First-principles data

Formula	System	Theory	Remark	Result
H3PO4-mediated Si–N bond breaking with H3O⁺ participation in the Si(NHSiH3)2(NH2)-NHSiH3 cluster model of SiN_x in aqueous media	extra explicit H2O: 3, etchant: 1 mol/L, preassociated, mechanism: associative	PBE0-D3(BJ)/SMD//B3LYP-D4	this method missed its lab check; the change with temperature is unreliable; ωB97M-V's Si-N barriers are far below those from measured etch rates	common logarithm of the transition-state theory (TST) rate per bond per second with 1 molar pre-associated etchant at 80 °C 5.9; common logarithm of the transition-state theory (TST) rate per bond per second with 1 molar pre-associated etchant at 160 °C 6.8
H3O⁺-promoted hydrolysis of the Si–N bond of the Si3N4 model cluster Si(OH)3-NHSiH3 in water	no added explicit waters, c(etchant) = 1 mol dm⁻³, via an associative pathway	ωB97M-V/C-PCM//B3LYP-D4	this method missed its lab check; the change with temperature is unreliable; with so few waters the barrier may be far off; ωB97M-V's Si-N barriers are far below those from measured etch rates	log10(k_Eyring/s⁻¹) per bond at 80 °C with 1 mol/L etchant 4.2; log10(k_Eyring/s⁻¹) per bond at 160 °C with 1 mol/L etchant 5.8
the aqueous cleavage of the Si-Br bond of Si(SiH3)3-Br (a cluster model of silicon after a halogen's etch) by water	no further explicit waters, etchant at 1 mol/L, direct path with no adduct	PBE0-D3(BJ)/SMD//B3LYP-D4	this method missed its lab check; the change with temperature is unreliable; rough, as its top isn't a saddle	lg(k/s⁻¹) per bond from Eyring theory in pure H2O at 80 °C -4.7; lg(k/s⁻¹) per bond from Eyring theory in pure H2O at 160 °C -2.2
splitting of the silicon–hydrogen bond of Si(OSiH3)(SiH3)2–H (a cluster mimicking the native oxide film on silicon) by NH2O⁻ in water	3 extra explicit H2O, [etchant] = 1 M, associative pathway	ωB97M-V/C-PCM//B3LYP-D4	this method missed its lab check; the change with temperature is unreliable	log10(k_Eyring/s⁻¹) per bond at 80 °C with 1 mol/L etchant 1.4